DFT results

| crystal | system | theory | remark | thermochemical onset at 0 K [eV] |
|---|---|---|---|---|
| Cl⁻ + Al(SiCl3)Cl⁺ ion-pair channel of gas-phase Al(SiCl3)Cl2 under electron impact | - | r²SCAN-D4//ωB97X-D3(BJ) | not checked against measurements | 8.58 |
| the gas-phase dissociative electron attachment e⁻ + AlHEt → AlH + C2H5⁻ | - | r²SCAN-D4//ωB97X-D3(BJ) | not checked against measurements | 2.27 |
| gas-phase dissociative ionization e⁻ + nBuSH → nPr⁺ (rearranged) + CH2SH + 2 e⁻ | parent molecule: 1-butanethiol | B2GP-PLYP-D3(BJ)//ωB97X-D3(BJ) | not checked against measurements | 10.60 |
| dissociative electron ionisation of an isolated ZrF2(NH2) molecule into ZrF(NH2)⁺, atomic fluorine and 2 outgoing electrons | - | ωB97M-V//ωB97X-D3(BJ) | not checked against measurements | 13.46 |
| the gas-phase dissociative ionization e⁻ + Zn(OMe) → Zn⁺ + OCH3 + 2 e⁻ | - | CCSD(T)//ωB97X-D3(BJ) | not checked against measurements | 10.63 |
| the gas-phase dissociative ionization e⁻ + HOBr → OH + Br⁺ + 2 e⁻ | - | ωB97M-V//ωB97X-D3(BJ) | not checked against measurements | 13.74 |
| the gas-phase dissociative electron attachment e⁻ + Hf(SiH3)(OMe)3 → Hf(SiH3)(OMe)2 + OCH3⁻ | - | r²SCAN-D4//ωB97X-D3(BJ) | not checked against measurements | 3.85 |
| dissociative ionization of gaseous AlCl2 into AlCl + Cl⁺ + 2 e⁻ by electron impact | - | B2GP-PLYP-D3(BJ)//ωB97X-D3(BJ) | not checked against measurements | 15.88 |
| the gas-phase dissociative electron attachment e⁻ + Si(SiH3)F3 → Si(SiH3)F2⁻ + F | - | PBE0-D3(BJ)//ωB97X-D3(BJ) | not checked against measurements | 4.70 |
| gas-phase ion-pair formation e⁻ + TeMe(NCO) → Te(NCO)⁻ + CH3⁺ + e⁻ | - | B2GP-PLYP-D3(BJ)//ωB97X-D3(BJ) | not checked against measurements | 9.53 |
| the gas-phase dissociative ionization e⁻ + RuH2(PF3)4 → RuH2(PF3)3⁺ (rearranged) + PF3 + 2 e⁻ | - | r²SCAN-D4//ωB97X-D3(BJ) | not checked against measurements | 10.10 |
| dissociation of an isolated CH2FCl molecule into CH2Cl and F⁻ upon capture of a free electron | - | PBE0-D3(BJ)//ωB97X-D3(BJ) | not checked against measurements | 1.34 |